First-principles data

NaNb4O5F (space group P4/mmm, no. 123), ε_biax = -2% in the (001) plane by r2SCAN → cell parameter a 4.071 angstrom, c 8.330 angstrom, theoretical density 5.939 g/cm3, mean nearest-neighbour distance 2.125 angstrom, shortest F–X distance (X in the first shell) 2.155 angstrom, longest center-to-vertex distance in the F coordination polyhedron 2.155 angstrom
ScB5N6 (space group P-62m, no. 189) by PBE+D3(BJ) → cell parameter a 4.624 angstrom, c 6.115 angstrom, theoretical density 2.684 g/cm3, mean nearest-neighbour distance 1.508 angstrom
RuCoNiSi6 (space group P3m1, no. 156), uniaxial strain ε = +1% along [1-100] by PBEsol → cell parameter a 3.846 angstrom, c 9.497 angstrom, theoretical density 5.325 g/cm3, mean nearest-neighbour distance 2.316 angstrom, shortest Co–X distance (X in the first shell) 2.257 angstrom, longest center-to-vertex distance in the Co coordination polyhedron 2.355 angstrom
Sr2TiNbO6 (space group P4/mmm, no. 123), ε_biax = -1% in the (001) plane by PBE → cell parameter a 3.967 angstrom, c 8.051 angstrom, theoretical density 5.401 g/cm3, mean nearest-neighbour distance 2.137 angstrom, shortest Ti–X distance (X in the first shell) 1.983 angstrom, longest center-to-vertex distance in the Ti coordination polyhedron 2.002 angstrom
Mn2Co4HgGe (space group R-3m, no. 166) by PBE → cell parameter a 4.127 angstrom, c 20.51 angstrom, theoretical density 10.19 g/cm3, mean nearest-neighbour distance 2.440 angstrom
Zn2SnSiO6 (space group P21/c, no. 14) by r2SCAN → cell parameter a 5.048 angstrom, lattice parameter b 5.132 angstrom, c 8.941 angstrom, theoretical density 6.454 g/cm3, mean nearest-neighbour distance 1.868 angstrom, lattice angle β of the conventional cell 123.9 °
ordered Sn0.125Si0.375Ge0.5 (space group P3m1, no. 156) by PBEsol → cell parameter a 4.019 angstrom, c 13.22 angstrom, theoretical density 4.430 g/cm3, mean nearest-neighbour distance 2.434 angstrom
CoCuSi2 (space group Pmc21) by PBEsol → cell parameter a 3.323 angstrom, lattice parameter b 5.656 angstrom, c 5.185 angstrom, theoretical density 6.088 g/cm3, mean nearest-neighbour distance 2.278 angstrom, shortest Co–X distance (X in the first shell) 2.241 angstrom
TaNbO5 (space group Pm, no. 6) by LDA → cell parameter a 3.798 angstrom, c 6.715 angstrom, theoretical density 6.308 g/cm3, lattice angle β of the conventional cell 106.3 °, longest center-to-vertex distance in the O coordination polyhedron 2.221 angstrom
In2GaTe2Se (space group Immm), at 3 GPa by r2SCAN → cell parameter a 4.141 angstrom, lattice parameter b 5.984 angstrom, c 12.45 angstrom, theoretical density 6.823 g/cm3, mean nearest-neighbour distance 2.875 angstrom, shortest Se–X distance (X in the first shell) 2.853 angstrom
Co6PtNi (space group P4/mmm, no. 123) by PBEsol → cell parameter a 3.545 angstrom, c 7.021 angstrom, theoretical density 11.43 g/cm3, mean nearest-neighbour distance 2.456 angstrom
ZnFe2Se4 (space group Fd-3m, no. 227), AFM stacking of FM (001) layers by PBE → cell parameter a 10.25 angstrom, theoretical density 6.087 g/cm3, mean nearest-neighbour distance 2.425 angstrom
AlB5N6 (space group R3) by PBEsol → cell parameter a 4.592 angstrom, c 12.97 angstrom, theoretical density 3.471 g/cm3, mean nearest-neighbour distance 1.590 angstrom, shortest B–X distance (X in the first shell) 1.540 angstrom, longest center-to-vertex distance in the B coordination polyhedron 1.678 angstrom
ordered Hf0.5Ti0.5Se2 (space group P-3m1, no. 164) by r2SCAN+D3(BJ) → cell parameter a 3.653 angstrom, c 12.20 angstrom, theoretical density 6.386 g/cm3, mean nearest-neighbour distance 2.608 angstrom, shortest Se–X distance (X in the first shell) 2.573 angstrom, longest center-to-vertex distance in the Se coordination polyhedron 2.643 angstrom
Ge2VBiS5 (space group P3m1, no. 156), under an applied pressure of 6 GPa by rVV10 → cell parameter a 3.740 angstrom, c 14.70 angstrom, theoretical density 5.274 g/cm3, mean nearest-neighbour distance 2.576 angstrom, shortest Ge–X distance (X in the first shell) 2.613 angstrom, longest center-to-vertex distance in the Ge coordination polyhedron 2.716 angstrom
Au4In7Sb (space group Amm2), at 1 GPa by PBEsol → cell parameter a 4.622 angstrom, lattice parameter b 9.263 angstrom, c 13.02 angstrom, theoretical density 10.21 g/cm3, mean nearest-neighbour distance 2.810 angstrom, shortest Sb–X distance (X in the first shell) 2.836 angstrom
CoAgCu (space group P3m1), -4.5% biaxial strain in the (0001) plane by PBEsol → cell parameter a 2.520 angstrom, c 13.33 angstrom, theoretical density 10.44 g/cm3, mean nearest-neighbour distance 2.500 angstrom, shortest Cu–X distance (X in the first shell) 2.489 angstrom, longest center-to-vertex distance in the Cu coordination polyhedron 2.741 angstrom
HfTiO4 (space group I41md) by PBEsol → cell parameter a 6.681 angstrom, c 6.165 angstrom, theoretical density 7.009 g/cm3, mean nearest-neighbour distance 1.968 angstrom, shortest Ti–X distance (X in the first shell) 1.939 angstrom, longest center-to-vertex distance in the Ti coordination polyhedron 2.027 angstrom; vs measured: HfTiO4 (Pbcn): density 7.21 g/cm³
Ge2SiN4 (space group P21/m), +2% biaxial strain in the (001) plane by LDA → cell parameter a 7.991 angstrom, lattice parameter b 3.065 angstrom, c 7.811 angstrom, theoretical density 4.619 g/cm3, mean nearest-neighbour distance 1.780 angstrom, shortest N–X distance (X in the first shell) 1.724 angstrom
IrNi3Si4 (space group Cc, no. 9), uniaxial strain ε = +0.8% along [001] by r2SCAN → cell parameter a 6.520 angstrom, lattice parameter b 10.57 angstrom, c 6.731 angstrom, theoretical density 7.893 g/cm3, mean nearest-neighbour distance 2.303 angstrom, shortest Ir–X distance (X in the first shell) 2.345 angstrom
Au7Cu (space group C2/m, no. 12) by PBEsol → cell parameter a 9.973 angstrom, lattice parameter b 5.753 angstrom, c 4.966 angstrom, theoretical density 17.95 g/cm3, mean nearest-neighbour distance 2.812 angstrom, lattice angle β of the conventional cell 110.6 °
Li3Co2NiO6 (space group C2/m, no. 12) by PBEsol → cell parameter a 12.48 angstrom, lattice parameter b 2.808 angstrom, c 5.643 angstrom, theoretical density 5.051 g/cm3, mean nearest-neighbour distance 1.932 angstrom, lattice angle β of the conventional cell 102.7 °
Cr6WO12 (space group R-3) by PBE+U → cell parameter a 11.39 angstrom, c 7.510 angstrom
Sc4Al3N7 (space group Immm, no. 71) by PBEsol → cell parameter a 3.022 angstrom, lattice parameter b 4.367 angstrom, c 21.23 angstrom, theoretical density 4.253 g/cm3, mean nearest-neighbour distance 2.110 angstrom, shortest Al–X distance (X in the first shell) 2.030 angstrom